Q: What does HISS give for KAuI4 (P21/c)?
A: The calculated band gap is 1.37 eV.

Q: What does HSE06+D3(BJ) give for a free-standing 2D crystal of GeBiTe3 (P-31m, No. 162) (1 layer thick)?
A: The calculated band gap is 1.63 eV.

Task: estimate the PBEsol+U result for Mg2NiSO3 (Amm2, No. 38).
Answer: calculated band gap 0.41 eV

Task: estimate the hybrid DFT (HSE06) result for AlHfNbO6 (P42nm, No. 102).
Answer: calculated band gap 4.06 eV

Task: estimate the hybrid DFT (HSE06) result for a (10-10) thin film of Na3Sr3Sb2Bi (roughly 14 angstroms thick, using the ordered phase's crystallographic axes, outermost strontium atoms replaced by europium).
Answer: calculated band gap 0.94 eV

Task: estimate the HISS result for RuNi3Cu2 (P3m1, No. 156).
Answer: calculated band gap 0.00 eV

Q: What does PBEsol+D3 give for BaMg2Bi2 (Fmmm, No. 69) (remark: doubtful: the gap is so narrow that the bands may be crossed or inverted)?
A: The calculated band gap is 0.11 eV.

Q: What does HSE03 give for VSn2PtS7Te (Cm, No. 8)?
A: The calculated band gap is 0.00 eV.

Q: What does hybrid DFT (HSE06) give for a (11-20) slab of CsRb4I5 (R-3m, No. 166) (film thickness 7.8 Å)?
A: The calculated band gap is 4.13 eV.

Q: What does HSEsol give for a free-standing 2D crystal of SnFBr (P21/m, No. 11) (1 layer thick)?
A: The calculated band gap is 3.80 eV.

Task: estimate the hybrid DFT (HSE06) result for Pd3Ni3Ge2Si (P-62m, No. 189).
Answer: calculated band gap 0.00 eV

Task: estimate the DFT (r2SCAN) result for SbAsAg2Se4 (P2/m, No. 10).
Answer: calculated band gap 0.00 eV

Task: estimate the DFT-PBEsol result for a (100) slab of Pd3Ag4 (Immm, No. 71) (film thickness 5.6 Å).
Answer: calculated band gap 0.00 eV

In the lab, YGe (Cmcm) shows a band gap of 0 eV (metallic, no gap).
Q: What does mBEEF give for CrB-type YGe?
A: The calculated band gap is 0.00 eV.

Task: estimate the hybrid DFT (HSE06) result for the (100) surface of Pd4Au3Sn (I4/mmm) (10.4 Å film).
Answer: calculated band gap 0.00 eV

Q: What does DFT (r2SCAN) give for a (0001) slab of Mg2RuIn (P63/mmc, No. 194) (film thickness 4.2 Å)?
A: The calculated band gap is 0.00 eV.

Q: What does hybrid DFT (HSE06) give for a (10-10) slab of Cs3ClBr2 (P-3m1, No. 164) (film thickness 4.3 Å)?
A: The calculated band gap is 4.35 eV.

Task: estimate the hybrid DFT (HSE06) result for a (11-20) slab of VHfNbC3 (P3m1, No. 156) (film thickness 4.7 Å).
Answer: calculated band gap 0.00 eV

Q: What does DFT (r2SCAN) give for a (110) slab of TiPd (P4/mmm, No. 123) (film thickness 3.9 Å)?
A: The calculated band gap is 0.00 eV.

Q: What does hybrid DFT (HSE06) give for a (001) slab of KNaZnO2 (C2/c, No. 15) (film thickness 6.7 Å)?
A: The calculated band gap is 2.95 eV.

As measured, bulk SiO2 (phase not stated) has a band gap of 9.0 eV (300 K).
Task: estimate the hybrid DFT (HSE06) result for the (001) surface of α-cristobalite SiO2 (P41212) (8.8 Å film).
Answer: calculated band gap 5.44 eV

Q: What does hybrid DFT (HSE06) give for the (10-10) surface of MgScCu2 (P63/mmc) (11.4 Å film)?
A: The calculated band gap is 0.00 eV.

Task: estimate the DFT (r2SCAN) result for a (010) thin film of Pt5In (~8 Å thick ({110} of the parent cubic lattice), outermost Pt replaced by Rh).
Answer: calculated band gap 0.00 eV

Q: What does r2SCAN+SOC give for a (10-10) slab of CaAu2AgAl2 (P-3m1, No. 164) (film thickness 7.7 Å)?
A: The calculated band gap is 0.00 eV.